breakdown of Al(CH3)2Cl already adsorbed on Al/Ni-terminated NiAl(110) into Al(CH3)Cl* and CH3*
functional: harmonic transition-state theory on r²SCAN+rVV10//rev-vdW-DF2
remark: the same calculation in rev-vdW-DF2 missed its lab check on barriers
log10 of the forward rate constant in s⁻¹ (200 °C): 9.8
log10 of the forward rate constant in s⁻¹ (300 °C): 10.3
log10 of the forward rate constant in s⁻¹ (400 °C): 10.6
log10 of the backward rate constant in s⁻¹ (300 °C, per site at unit coverages): 8.9
log10 of the reaction probability per collision from the gas (300 °C): 0.0

Cu [Fm-3m], Te on Cu's site at the top of the slip by 1/2[1-10] on (110)
functional: r2SCAN
remark: not checked against measurements
segregation energy (on the site nearest the fault plane, negative if bound): -0.398 eV

amorphous In-Ga-O with In:Ga = 3:1, In atom (neighbours O at 2.09, 2.10, 2.12, 2.23 and 2.36 Å; nearest metal In at 3.07 Å; 4.68 Å from the defect) at an O vacancy (charge +1; the missing O was bonded to 3 In and 1 Ga; nearest metals Ga at 1.8 Å, In at 2.3 Å, In at 2.4 Å, In at 3.2 Å and In at 3.7 Å)
functional: r2SCAN
remark: not checked against measurements; a learned potential made the glass; it may ionize in a larger cell; this method's Ga and In couplings were 30 to 70% too small in two measured radicals; the isotropic part lacks core polarization; this form is never the stable one in HSE06
isotropic ¹¹⁵In hyperfine coupling: 138 MHz
principal ¹¹⁵In hyperfine value (smallest in size): 135 MHz
principal ¹¹⁵In hyperfine value (middle in size): 135 MHz
principal ¹¹⁵In hyperfine value (largest in size): 144 MHz

reaction W((CH3)3CN)2(N(CH3)2)2* + H* → W((CH3)3CN)2(N(CH3)2)* + HN(CH3)2* on W(110)
functional: optB88-vdW//rev-vdW-DF2
remark: the same calculation in rev-vdW-DF2 missed its lab check
activation barrier from the separately adsorbed reactants: 1.50 eV